Computed values

| compound | case | functional | remark | thermochemical threshold energy at 0 K [eV] |
|---|---|---|---|---|
| the gas-phase dissociative electron attachment e⁻ + Pt(MeCp)Me2(NH2) → Pt(MeCp)Me(NH2)⁻ + CH3 | - | ωB97M-V//ωB97X-D3(BJ) | not checked against measurements | 0.46 |
| gas-phase dissociative electron attachment e⁻ + GaCl2(iPr-amd) → GaCl(iPr-amd)⁻ + Cl | iPr-amd: N,N'-diisopropylacetamidinato | r²SCAN-D4//ωB97X-D3(BJ) | not checked against measurements | 2.79 |
| gas-phase DEA pathway of TeH(NiPr2) with TeH⁻ as the ionic fragment and NiPr2 as the neutral fragment | - | ωB97M-V//ωB97X-D3(BJ) | not checked against measurements | -0.39 |
| gas-phase dissociative electron attachment e⁻ + MgPhCl → MgCl + Ph⁻ | - | PBE0-D3(BJ)//ωB97X-D3(BJ) | not checked against measurements | 1.99 |
| gas-phase ion-pair formation e⁻ + GaCl2(iPr-amd) → GaCl(iPr-amd)⁺ + Cl⁻ + e⁻ | iPr-amd: N,N'-diisopropylacetamidinato | r²SCAN-D4//ωB97X-D3(BJ) | not checked against measurements | 6.89 |
| gas-phase dissociative ionization e⁻ + SiPhF2 → SiPhF + F⁺ + 2 e⁻ | - | CCSD(T)//ωB97X-D3(BJ) | not checked against measurements | 22.34 |
| gas-phase ion-pair formation e⁻ + AsMe2(NEt2) → AsMe2⁻ + NEt2⁺ (rearranged) + e⁻ | - | ωB97M-V//ωB97X-D3(BJ) | not checked against measurements | 6.81 |
| gas-phase dissociative electron attachment e⁻ + Cu(nacnac)(OH2) → Cu(OH2)⁻ (as loosely held pieces) + nacnac | nacnac: N,N'-dimethyl-2,4-pentanediiminato | r²SCAN-D4//ωB97X-D3(BJ) | not checked against measurements | 2.34 |
| the gas-phase dissociative ionization e⁻ + LaCl3(PMe3) → LaCl2(PMe3)⁺ + Cl + 2 e⁻ | - | PBE0-D3(BJ)//ωB97X-D3(BJ) | not checked against measurements | 10.45 |
| the gas-phase ion-pair formation e⁻ + Pt(CO)3(PMe3) → Pt(CO)2(PMe3)⁻ + CO⁺ + e⁻ | - | PBE0-D3(BJ)//ωB97X-D3(BJ) | not checked against measurements | 14.25 |
| gas-phase dissociative electron attachment e⁻ + Sc(SMe)3 → Sc(SMe)2 + SMe⁻ | - | PBE0-D3(BJ)//ωB97X-D3(BJ) | not checked against measurements | 2.06 |
| the gas-phase dissociative ionization e⁻ + SbCl2(NMe2) → SbCl2 + NMe2⁺ (rearranged) + 2 e⁻ | - | r²SCAN-D4//ωB97X-D3(BJ) | not checked against measurements | 8.17 |